Simulation summary

Compound; Space group; Functional; Remark; Result
tetragonal FeNi9Zn2; P4/mmm; PET-OMat-S (machine-learned potential); -; minimum optical phonon frequency ω_min at the Γ point (imaginary modes negative) 101.7 cm^-1
monoclinic ordered In0.25Al0.75N; Pm; PBEsol; -; "minimum optical phonon frequency ω_min at the Γ point (imaginary modes negative) 130.6 cm^-1; direction-averaged optical dielectric constant 5.262; mean long-wavelength refractive index 2.294"
BaPb2P2O8; R3m; PBEsol; -; "minimum optical phonon frequency ω_min at the Γ point (imaginary modes negative) -43.14 cm^-1; direction-averaged optical dielectric constant 4.196; mean long-wavelength refractive index 2.048; optical anisotropy Δn (n_e − n_o) -0.054"
rhombohedral HgInPSe; R3m; PET-OMat-S (machine-learned potential); -; minimum optical phonon frequency ω_min at the Γ point (imaginary modes negative) 32.03 cm^-1
PdAgF4; C2/m; r2SCAN; -; minimum optical phonon frequency ω_min at the Γ point (imaginary modes negative) 24.90 cm^-1
ZnNi2Br6; P-31m; rVV10; -; minimum optical phonon frequency ω_min at the Γ point (imaginary modes negative) 67.15 cm^-1
tetragonal ordered CsCaAs0.5Sb0.5; P4mm; SevenNet-0 (machine-learned potential); doubtful: it relaxed to a cell whose proportions differ from the given one's by over 8%; minimum optical phonon frequency ω_min at the Γ point (imaginary modes negative) 35.99 cm^-1
tetragonal K5AgO2Te; P4/mmm; PET-MAD-S 1.6 (machine-learned potential); -; minimum optical phonon frequency ω_min at the Γ point (imaginary modes negative) 61.09 cm^-1